Calculated properties

Calculations on Hf2TiSi2 (C2/m) with PET-OMat-S (machine-learned potential) yield a lowest zone-center optical phonon frequency (negative if imaginary) of 78.34 cm^-1.
With SevenNet-0 (machine-learned potential), we obtain for SrCd2As2 (P-3m1) (+1.6% uniaxial strain along [0001]) a lowest zone-center optical phonon frequency (negative if imaginary) of 51.45 cm^-1.
Calculations on Co3Pd (P-6m2) with EAM (force field) yield a lowest zone-center optical phonon frequency (negative if imaginary) of 77.44 cm^-1.
Calculations on AuCuZn4 (C2/m) with PET-OMAD-S (machine-learned potential) yield a lowest zone-center optical phonon frequency (negative if imaginary) of 86.52 cm^-1.
Calculations on CClN (Pmmn) with HSE06+D3 yield a lowest zone-center optical phonon frequency (negative if imaginary) of 59.24 cm^-1.
With SevenNet-l3i5 (machine-learned potential), we obtain for Ru3PtGa4 (R-3m) a lowest zone-center optical phonon frequency (negative if imaginary) of 68.09 cm^-1.
With DFT (r2SCAN), we obtain for Pd2NiSn (P4/nmm) a lowest zone-center optical phonon frequency (negative if imaginary) of 83.65 cm^-1.
With vdW-DF-cx, we obtain for K2AlH5 (P4/mmm) a lowest zone-center optical phonon frequency (negative if imaginary) of 102.8 cm^-1.
With DFT-PBEsol, we obtain for LiAs3O8 (C2/m) a lowest zone-center optical phonon frequency (negative if imaginary) of 53.74 cm^-1, an average electronic part of the relative permittivity of 3.679 and a directionally averaged long-wavelength refractive index of 1.918.
With DFT-PBEsol, we obtain for GaSeS (P1) a lowest zone-center optical phonon frequency (negative if imaginary) of 63.39 cm^-1.
With SevenNet-l3i5+D3(BJ) (machine-learned potential), we obtain for ScTaN2O (P4mm) a lowest zone-center optical phonon frequency (negative if imaginary) of 83.00 cm^-1.
Calculations on Co5NiCu4 (P3m1) with SevenNet-0 (machine-learned potential) yield a lowest zone-center optical phonon frequency (negative if imaginary) of 29.04 cm^-1.
With PET-OMAD-S (machine-learned potential), we obtain for LuCuSSe (C2/m) a lowest zone-center optical phonon frequency (negative if imaginary) of 55.74 cm^-1.
Calculations on IrNi12Ga3 (P4/mmm) with MACE-MPA-0 (machine-learned potential) yield a lowest zone-center optical phonon frequency (negative if imaginary) of 68.39 cm^-1.
Calculations on Rb2Sn2SbBi (P3m1) with DFT-PBEsol yield a lowest zone-center optical phonon frequency (negative if imaginary) of 30.17 cm^-1.
With SevenNet-0 (machine-learned potential), we obtain for Zn3Se2Te (P3m1) a lowest zone-center optical phonon frequency (negative if imaginary) of 38.51 cm^-1.